Calculated properties

compound  space group  system  method  remark  result
rock-salt zirconium monocarbide  Fm3̄m  -  revPBE  -  density of states within about 0.2 eV of the Fermi level 0.154 states/eV per atom; mean Fermi velocity 5.633 10⁵ m/s
trigonal Sn₂Si₃Ge₄C  P3m1  -  GGA-PBE  -  lattice constant a 3.954 Å; lattice constant c 16.58 Å; density 4.617 g/cm³; mean distance to the nearest neighbour 2.360 Å; shortest distance from Sn to its first shell of neighbours 2.567 Å; longest distance from Sn to its first shell of neighbours 2.668 Å
Li2BiNbO6  Amm2  +3% uniaxial strain along [010]  GGA-PBE  doubtful  mean electron mass 0.65 m_e
tetragonal lithium metaaluminate  P4₁2₁2  under biaxial strain of +1.6% in the (001) plane  GGA-PBEsol  without LO-TO splitting  top optical phonon 817 cm-1
orthorhombic ordered Mg₀.₇₅Zn₀.₂₅O  Cmmm  -  rigid-ion Morse (force field)  -  energy relative to the C2/m structure 0.26 meV/atom
orthorhombic HgCdSeTe  Pmm2  under biaxial strain of -4.5% in the (010) plane  r²SCAN  doubtful: the gap is so narrow that the bands may be crossed or inverted  calculated smallest direct gap 0.093 eV
cubic MnLi  Pm3̄m  -  GGA-PBE  -  largest spin moment on one atom 3.789 μB
trigonal PbZnSSe  P3m1  -  GGA-PBE  -  hole mass (harmonic mean over directions) 0.810 m_e
TaNbN2  P-6m2  P-6m2 order with 62% unlike pairs  SevenNet-l3i5 (machine-learned potential)  -  energy of formation -1.15 eV/atom
tin(II) sulfide  -  sheet  LDA  -  ionization energy 4.60 eV
orthorhombic NbSn₃S₈  Cmmm  1.5 GPa  r²SCAN  -  lattice constant a 9.223 Å; lattice constant b 12.71 Å; lattice constant c 4.479 Å; density 4.464 g/cm³; mean distance to the nearest neighbour 2.510 Å; mean distance from the Nb site to its 8 nearest neighbours 2.501 Å
hexagonal Ru₃Ni  P6̄m2  under biaxial strain of +3% in the (0001) plane  PET-OMat-S (machine-learned potential)  without LO-TO splitting  top optical phonon 268 cm-1
orthorhombic ordered CdS₀.₅Se₀.₅  Pmn2₁  -  WC  -  calculated band gap 0.61 eV
CoCuSi2  Pmc21  -1% biaxial strain in the (001) plane  r²SCAN  -  density of states within about 0.2 eV of the Fermi level 0.270 states/eV per atom
tetragonal MnFePtNi₉  P4mm  under biaxial strain of -2% in the (110) plane  SevenNet-0 (machine-learned potential)  -  energy relative to the unstrained cell 8.342 meV/atom; mean in-plane stress, positive in tension -5.820 GPa
MgZnSSe  P3m1  -  GW (G₀W₀@PBE)  -  calculated smallest direct gap 2.846 eV
monoclinic TaNb₂AsO₁₀  Pm  ε_[010] = -2%, uniaxial  GGA-PBEsol  doubtful: the gap is so narrow that the bands may be inverted  hole mass (harmonic mean over directions) 1.868 m_e
hexagonal tungsten phosphide  P6̄m2  -  GGA-PBEsol  -  elastic constant C13 186.9 GPa; elastic constant C33 549.9 GPa; elastic constant C44 191.3 GPa; Poisson's ratio (Hill average) 0.254; longitudinal speed of sound in a polycrystal 6.084 km/s; transverse speed of sound in a polycrystal 3.495 km/s
hexagonal WNBr  P6̄m2  -  rVV10  -  volume 15.4 Å³/atom
Y6ScGaN8  R-3m  -  GGA-PBEsol  doubtful: the gap is so narrow that the bands may be inverted  hole mass (harmonic mean over directions) 0.477 m_e
LiCdH2  P4/mmm  at 5 GPa  r²SCAN  -  lattice constant a 3.849 Å; lattice constant c 2.905 Å; density 4.682 g/cm³; mean distance to the nearest neighbour 2.046 Å; shortest distance from Cd to its first shell of neighbours 1.925 Å; longest distance from Cd to its first shell of neighbours 1.925 Å
rhombohedral LiBiTiSnO₆  R3  ε_[112̄0] = +1.5%, uniaxial  r²SCAN  -  lattice constant c 27.71 Å; density 6.576 g/cm³; mean distance to the nearest neighbour 1.992 Å; shortest distance from Li to its first shell of neighbours 2.078 Å; longest distance from Li to its first shell of neighbours 2.709 Å; mean transverse strain -0.188 %
hexagonal Ge₃Hf₃N₈  P6̄  -  LDA  doubtful: it includes the strain energy of another functional's geometry  energy of formation -0.97 eV/atom
orthorhombic MnFeCo₂  Imm2  under biaxial strain of -2.4% in the (001) plane  GGA-PBEsol  -  density of states within about 0.2 eV of the Fermi level 1.061 states/eV per atom; mean Fermi velocity 2.704 10⁵ m/s; spin polarisation near the Fermi level 14.98 %; largest spin moment on one atom 2.554 μB; mean in-plane stress, positive in tension -11.44 GPa
monoclinic BiScN₂  C2/m  -  PET-OMat-S (machine-learned potential)  -  shear modulus (Hill average) 86.26 GPa; Young's modulus (Hill average) 212.6 GPa; Poisson's ratio (Hill average) 0.233; longitudinal speed of sound in a polycrystal 5.506 km/s; transverse speed of sound in a polycrystal 3.251 km/s; elastic Debye temperature 441.4 K
GdGaAl2O6  R3  -  GGA-PBE  -  density 6.001 g/cm³; mean distance to the nearest neighbour 1.957 Å; lattice constant a 5.179 Å; lattice constant c 13.47 Å; mean distance from the Gd site to its 6 nearest neighbours 2.362 Å
trigonal Al₂NP  P3m1  under biaxial strain of +1% in the (0001) plane  GGA-PBEsol  -  lowest optical phonon at the zone centre (negative if imaginary) 146.3 cm⁻¹
Hf2TiSnS8  -  sheet, +1.5% uniaxial strain in its plane, at right angles to a shortest lattice vector  GGA-PBE  -  ionization energy 6.35 eV
rhombohedral Zn₃ScGaO₆  R3m  -  SevenNet-l3i5+D3(BJ) (machine-learned potential)  -  bulk modulus 151 GPa
tetragonal SrHfO3  I4/mcm  -  LDA  -  volume 13.1 Å³/atom
trigonal CaCd₂P₂  P3̄m1  6 GPa  GGA-PBEsol  -  hole mass (harmonic mean over directions) 0.190 m_e
FeCoPd  Imm2  -  EAM (force field)  without LO-TO splitting  top optical phonon 240 cm-1